Calculated properties

DFT-PBEsol run on tetragonal Zr2Ir2NiCuAl2 (P-4m2), neutral Ni-on-Al antisite, 32-atom cell, chemical potentials of the pure elements finished: formation energy = 1.65 eV
PET-OMAD-S (machine-learned potential) run on tetragonal Y2IrIn (P4/mmm), neutral vacant Ir site, 32-atom cell, chemical potentials of the pure elements finished: formation energy = 1.31 eV
optPBE-vdW run on Ca2RhPdN (P4/mmm), neutral Pd vacancy, 40-atom cell, from the pure elements (remark: doubtful: it includes the strain energy of another functional's geometry) finished: formation energy = 0.81 eV
r2SCAN+rVV10 run on rhombohedral Mg2Zn5STe6 (R3m), neutral vacant Mg site (next to 1 S and 3 Te), 42-atom cell, chemical potentials of the pure elements (remark: doubtful: it includes the strain energy of another functional's geometry) finished: formation energy = 4.04 eV
r2SCAN+D3(BJ)-ATM+SOC run on tetragonal In5S8 (I-4m2), neutral interstitial S, supercell of 26 atoms, under sulfur-rich conditions (remark: doubtful: it includes the strain energy of another functional's geometry) finished: formation energy = -1.19 eV
optB88-vdW run on trigonal HfOsAs (P31m), neutral vacant Hf site, 27-atom cell, chemical potentials of the pure elements (remark: doubtful: it includes the strain energy of another functional's geometry) finished: formation energy = 0.52 eV
DFT-PBEsol run on Mo2NiAl5 (P4/mmm), neutral Ni-on-Al antisite (next to 8 Al and 4 Mo), 32-atom cell, from the pure elements finished: formation energy = 1.00 eV
DFT-PBEsol run on monoclinic Y8P4Se3 (C2/m), neutral vacant Y site (next to 3 P and 2 Se), 30-atom cell, chemical potentials of the pure elements finished: formation energy = 3.44 eV